Calculated properties

## Ag3In2P3O12 (C2/c)
r2SCAN meta-GGA results
shear modulus: 37.2 GPa
Young's modulus: 99.1 GPa
Poisson ratio: 0.33
density: 5.64 g/cm³
hydrostatic bulk modulus: 95.2 GPa
universal anisotropy index: 0.55

## VK2Cl4 (I4/mmm)
r2SCAN+U+rVV10 results
hole mass (in the ab plane): 5.5 m_e
hole mass (along c): 40 m_e

## Sr2Ir3PtGe4 (P-4m2)
r2SCAN meta-GGA results
theoretical band gap with spin-orbit coupling: 0.00 eV

## Al3Au2La (P6/mmm)
r2SCAN meta-GGA results
remark: metallic, and in good metals electrons carry most of the heat
electronic thermal conductivity by Wiedemann Franz at 300 K: 64 W/(m K)
bulk over shear modulus: 1.98
longitudinal sound speed: 4.55 km/s
transverse sound speed: 2.50 km/s
mean sound speed: 2.79 km/s
Debye temperature: 307 K
minimum lattice thermal conductivity: 0.73 W/(m K)